According to DFT-HSE06, the (11-20) surface plane of MgTiN₂ [R-3m] (13.5 Å thick) has an ionization potential (IP) of 4.5 eV. At the BEEF-vdW level, the (10-10) surface plane of AuCu₂InSn₄ [P-3m1] (11.3 Å thick) shows a D(E) averaged from about 0.2 eV below to about 0.2 eV above EF of 0.376 states/eV per atom. According to DFT-r2SCAN, the (11-20) surface plane of FrOsF₆ [R-3] (12.1 Å thick) has an ionization potential (IP) of 7.2 eV. At the DFT-HSE06 level, Co substituting for Fe (site 1 of 2) in alpha-FeMoO4 [C2/m] (1 in 4) shows a D(E) averaged from about 0.4 eV below to about 0.4 eV above EF of 0.000 states/eV per atom, a net spin magnetic moment per cell of 15 μB and a largest single-site spin moment (m_max) of 3.596 μB. At the BLYP level, CsCNSe [Pnma] (remark: doubtful: it includes the strain energy of another functional's geometry) shows a formation energy of -0.5 eV per atom. According to DFT-HSE06, the (100) surface of IrGeSe [P21] (11.2 Å film) has a calculated energy gap of 0.2 eV. At the DFT-r2SCAN level, La₆PS₅ [C2/m] shows a unit-cell parameter a of 7.244 Å, a b of 12.56 Å, a c lattice constant of 7.239 Å, a calculated density of 5.483 g/cc, a mean nearest-neighbour distance of 2.941 Å and an avg. distance from P to its 6 NNs of 2.930 Å. According to SOGGA, the (110) surface plane of BaSr₂Zn [P4/mmm] (11.2 Å thick) has a D(E) averaged from about 0.2 eV below to about 0.2 eV above EF of 1.245 states/eV per atom. According to DFT-HSE06, Ba₂La₄As₃N₂ [I4/mmm] (remark: doubtful: it includes the strain energy of another functional's geometry) has a formation energy of -1.4 eV per atom. At the r2SCAN+SOC level, the Cu_Sn defect in SnHg₃S₄ [I-42m] (site fraction 1/4) shows an energy of substitution of -0.7 eV. At the DFT-HSE06 level, Zr₃Au₂In [P4/mmm] shows a D(E) averaged from about 0.2 eV below to about 0.2 eV above EF of 0.735 states/eV per atom. According to WC, the (100) surface plane of HfRuPtSi₂ [I-4m2] (3.9 Å thick) has a vacuum work function of 4.5 eV.